Computed values

| Formula | Symmetry | Method | Result |
|---|---|---|---|
| cubic Lu2CdS4 | #227 | DFT (r2SCAN) | Lu 5d orbital occupancy per atom 1.8; Lu 4f orbital occupancy per atom 14; occupied Lu 4f band center relative to the valence band maximum -3.68 eV; Cd 4d orbital occupancy per atom 10; occupied Cd 4d band center relative to the valence band maximum -7.68 eV; S 3p orbital occupancy per atom 4.9 |
| cubic MgHfNi2 | #225 | DFT (r2SCAN) | Hf 5d orbital occupancy per atom 3.4; occupied Hf 5d band center relative to the Fermi level -2.58 eV; Ni 3d orbital occupancy per atom 8.9; occupied Ni 3d band center relative to the Fermi level -2.11 eV |
| Ga4Al5 | Cmmm | DFT (r2SCAN) | Ga 4s orbital occupancy per atom 1.2; occupied Ga 4s band center relative to the Fermi level -5.71 eV; Ga 4p orbital occupancy per atom 2.0; occupied Ga 4p band center relative to the Fermi level -4.21 eV; Al 3p orbital occupancy per atom 2.0; occupied Al 3p band center relative to the Fermi level -4.67 eV |
| pyrargyrite (silver orthothioantimonite) | - | r2SCAN+rVV10 | Ag 4d orbital occupancy per atom 9.8; occupied Ag 4d band center relative to the valence band maximum -4.10 eV; Sb 5s orbital occupancy per atom 1.8; occupied Sb 5s band center relative to the valence band maximum -9.24 eV; Sb 5p orbital occupancy per atom 2.6; S 3p orbital occupancy per atom 4.8 |
| monoclinic Ba2ZnGe | #11 | DFT (r2SCAN) | Ge 4p orbital occupancy per atom 4.3; occupied Ge 4p band center relative to the Fermi level -1.48 eV |
| monoclinic BaPdAg | #12 | DFT (r2SCAN) | Ba 5p orbital occupancy per atom 6.0; occupied Ba 5p band center relative to the Fermi level -13.99 eV; Pd 4d orbital occupancy per atom 9.6; occupied Pd 4d band center relative to the Fermi level -2.50 eV; Ag 4d orbital occupancy per atom 9.9; occupied Ag 4d band center relative to the Fermi level -4.80 eV |
| monoclinic K2CuTe2 | #12 | r2SCAN+rVV10 | Te 5p orbital occupancy per atom 4.9; occupied Te 5p band center relative to the Fermi level -1.94 eV |
| triclinic AgFeV2O7 | #2 | r2SCAN+U | Ag 4d orbital occupancy per atom 9.8; occupied Ag 4d band center relative to the valence band maximum -1.65 eV; Fe 3d orbital occupancy per atom 5.6; occupied Fe 3d band center relative to the valence band maximum -6.47 eV; V 3d orbital occupancy per atom 2.9; occupied V 3d band center relative to the valence band maximum -4.12 eV |
| tetragonal Nb2VIr | #131 | DFT (r2SCAN) | Nb 4d orbital occupancy per atom 4.3; occupied Nb 4d band center relative to the Fermi level -2.53 eV; V 3d orbital occupancy per atom 3.8; occupied V 3d band center relative to the Fermi level -1.60 eV; Ir 5d orbital occupancy per atom 7.8; occupied Ir 5d band center relative to the Fermi level -3.61 eV |
| hexagonal Sc10Sn3Sb3 | #189 | DFT (r2SCAN) | Sb 5s orbital occupancy per atom 1.5; occupied Sb 5s band center relative to the Fermi level -10.23 eV; Sb 5p orbital occupancy per atom 3.9; occupied Sb 5p band center relative to the Fermi level -3.47 eV |
| monoclinic Sr3V5S11 | #15 | DFT (r2SCAN) | V 3d orbital occupancy per atom 3.7; occupied V 3d band center relative to the valence band maximum -2.31 eV; S 3p orbital occupancy per atom 4.8; occupied S 3p band center relative to the valence band maximum -3.19 eV |
| trigonal ZrCo3Ga2 | #164 | DFT (r2SCAN) | Ga 4p orbital occupancy per atom 2.5; occupied Ga 4p band center relative to the Fermi level -3.77 eV |